DFT results

PdCaN in P4/nmm, tetragonal by r2SCAN+rVV10 -> crystal density 5.76 g/cc, energy relative to competing phases 291 meV atom⁻¹, atomization energy per atom 4.24 eV per atom, density of states at the Fermi level 0.80 per eV per atom
Pb₃SnC₄O₁₂ in R3m, rhombohedral by DFT-r2SCAN -> crystal density 6.14 g/cc, energy relative to competing phases 60 meV atom⁻¹, atomization energy per atom 5.26 eV per atom
SbAsO₃ in P2₁, monoclinic by rev-vdW-DF2 -> crystal density 4.80 g/cc, energy relative to competing phases 27 meV atom⁻¹
SnRa₃S₄ in R3m, rhombohedral by r2SCAN+rVV10 -> crystal density 5.69 g/cc, energy relative to competing phases 5 meV atom⁻¹, atomization energy per atom 4.47 eV per atom
PbLa₂Li in Fm3̄m, cubic by DFT-PBEsol -> crystal density 6.97 g/cc, density of states at the Fermi level 0.86 per eV per atom
Tc₄LaSi₂ in Cmmm, orthorhombic by DFT-r2SCAN -> crystal density 8.11 g/cc, energy relative to competing phases -88 meV atom⁻¹, density of states at the Fermi level 0.77 per eV per atom
AlRh₂Si₂ in P3̄m1, trigonal by DFT-r2SCAN -> crystal density 6.69 g/cc, energy relative to competing phases 86 meV atom⁻¹, atomization energy per atom 5.48 eV per atom, density of states at the Fermi level 0.25 per eV per atom
BiPbLa₆ in Fm3̄m, cubic by DFT-r2SCAN -> crystal density 7.91 g/cc, atomization energy per atom 4.14 eV per atom, density of states at the Fermi level 1.314 per eV per atom
beta-B2O3 in Cmc21 by r2SCAN+rVV10 -> crystal density 3.13 g/cc, energy relative to competing phases -1864 meV atom⁻¹, atomization energy per atom 6.81 eV per atom; vs lab value: density = 3.11 g/cm³ (B2O3-II); B2O3 (phase not stated): cohesive energy = 754.43 kcal/mol (single crystal, atomization enthalpy at 298.15 K)
MoRaO₄ in I4₁/amd, tetragonal by DFT-r2SCAN -> crystal density 5.25 g/cc, energy relative to competing phases 38 meV atom⁻¹, atomization energy per atom 5.75 eV per atom
potassium dichloroargentate(I) in Pmn2₁, orthorhombic by DFT-r2SCAN -> crystal density 3.47 g/cc, energy relative to competing phases 26 meV atom⁻¹, atomization energy per atom 2.99 eV per atom
Ti₈Nd₆O₂₅ in Cmc2₁, orthorhombic by DFT-r2SCAN -> crystal density 5.66 g/cc, energy relative to competing phases 45 meV atom⁻¹, density of states at the Fermi level 0.00 per eV per atom
Li3WO3N in Pc by DFT-r2SCAN -> crystal density 6.03 g/cc, energy relative to competing phases 18 meV atom⁻¹, atomization energy per atom 5.23 eV per atom
chalcopyrite zinc silicon diarsenide by r2SCAN+rVV10 -> crystal density 4.75 g/cc, energy relative to competing phases -111 meV atom⁻¹, atomization energy per atom 3.42 eV per atom; vs lab value: density = 4.7 g/cm³ (chalcopyrite)
samarium orthotantalate in P2/c, monoclinic by DFT-r2SCAN -> crystal density 8.52 g/cc, energy relative to competing phases -69 meV atom⁻¹; vs lab value: SmTaO4 (C2/c): density = 8.55 g/cm³ (X-ray diffraction)
Os₃YB₂ in P6/mmm, hexagonal by DFT-PBEsol -> crystal density 14.35 g/cc, density of states at the Fermi level 0.45 per eV per atom
Al4SiC4 in P63mc by DFT-r2SCAN -> crystal density 3.03 g/cc, energy relative to competing phases 149 meV atom⁻¹, atomization energy per atom 5.59 eV per atom; vs lab value: density = 3.03 g/cm³ (hexagonal)
tellurium(I) iodide in C2/m, monoclinic by r2SCAN+rVV10 -> crystal density 5.25 g/cc, energy relative to competing phases 38 meV atom⁻¹, atomization energy per atom 2.03 eV per atom; vs lab value: density = 5.56 g/cm³ (β, single crystal, X-ray density, X-ray diffraction)
thallous perrhenate in P2₁3, cubic by DFT-r2SCAN -> crystal density 6.61 g/cc, energy relative to competing phases 19 meV atom⁻¹, atomization energy per atom 5.14 eV per atom; vs lab value: TlReO4 (phase not stated): density = 6.89 g/cm³
Mo2ReP3 in P-62m by DFT-r2SCAN -> crystal density 9.14 g/cc, energy relative to competing phases 49 meV atom⁻¹, atomization energy per atom 5.38 eV per atom, density of states at the Fermi level 0.29 per eV per atom
ThSbTe in P4/nmm by r2SCAN+D4 -> crystal density 8.91 g/cc, energy relative to competing phases -49 meV atom⁻¹, density of states at the Fermi level 0.41 per eV per atom
tin(IV) dichloride difluoride in P2/c, monoclinic by rev-vdW-DF2 -> crystal density 3.32 g/cc, energy relative to competing phases 19 meV atom⁻¹
Hf₂Ge in I4/mcm, tetragonal by DFT-r2SCAN -> crystal density 12.39 g/cc, energy relative to competing phases -56 meV atom⁻¹, atomization energy per atom 6.25 eV per atom, density of states at the Fermi level 0.37 per eV per atom
fluorite-type NbH2 in Fm-3m by DFT-r2SCAN -> crystal density 6.71 g/cc, energy relative to competing phases -31 meV atom⁻¹, atomization energy per atom 3.97 eV per atom, density of states at the Fermi level 0.31 per eV per atom; vs lab value: cohesive energy = 4.13 eV per atom
trilithium vanadate in I4̄2m, tetragonal by DFT-r2SCAN -> crystal density 2.69 g/cc, energy relative to competing phases 17 meV atom⁻¹, atomization energy per atom 5.13 eV per atom
Chevrel Mo₆LiS₈ by DFT-PBEsol -> crystal density 5.29 g/cc, density of states at the Fermi level 0.48 per eV per atom
NaBP₂O₇ in P1̄, triclinic by r2SCAN+rVV10 -> crystal density 2.49 g/cc, atomization energy per atom 5.59 eV per atom
TaNbSe2Br2 in Pmn21 by optB86b-vdW -> crystal density 7.37 g/cc, energy relative to competing phases 32 meV atom⁻¹
MgZn12 in I4/mmm by DFT-r2SCAN -> crystal density 6.89 g/cc, energy relative to competing phases 36 meV atom⁻¹, atomization energy per atom 1.50 eV per atom, density of states at the Fermi level 0.25 per eV per atom
Os3Ge7 in Im-3m by DFT-r2SCAN -> crystal density 10.78 g/cc, energy relative to competing phases 58 meV atom⁻¹, atomization energy per atom 5.15 eV per atom, density of states at the Fermi level 0.45 per eV per atom
Zn₄P₂Se in I4̄m2, tetragonal by DFT-r2SCAN -> crystal density 4.94 g/cc, atomization energy per atom 2.56 eV per atom
PtCaSi in I4₁md, tetragonal by DFT-PBEsol -> crystal density 7.14 g/cc, density of states at the Fermi level 0.45 per eV per atom